{"compound": "gaseous PbI3⁺", "system": "singlet, rearranged, cation of: lead triiodide", "method": "ωB97X-D3(BJ)", "Hirshfeld atomic charge of Pb [e]": 0.55, "minimum Hirshfeld charge on a single I atom [e]": -0.06, "maximum Hirshfeld partial charge among the I atoms [e]": 0.26}
{"compound": "amorphous SiO2 with 4.1 OH per nm²", "system": "reaction O-H* + Ru(C6H6)(chd) → O-Ru(C6H6)(chd·H)* (Ru(C6H6)(chd) = (benzene)(1,3-cyclohexadiene)ruthenium) at a full inhibitor layer of bis(dimethylamino)dimethylsilane (bound by SiMe2(NMe2)2 + H* → SiC4H12N* + C2H7N; 2.1 per nm²), 1.45 nm² cell", "method": "HSE06-D3(BJ)//r2SCAN+rVV10", "remark": "not checked against measurements; one patch of a glass that a learned potential made; the slab has a lower form", "energy of the transition state with respect to the separated reactants [eV]": 1.61, "E_a from the adsorbed state [eV]": 2.40, "ΔE‡ shift of the TS level by the inhibitor (inhibited − uninhibited, best site on each) [eV]": 1.94, "adsorbed-product state energy with respect to the isolated reactants [eV]": 0.81}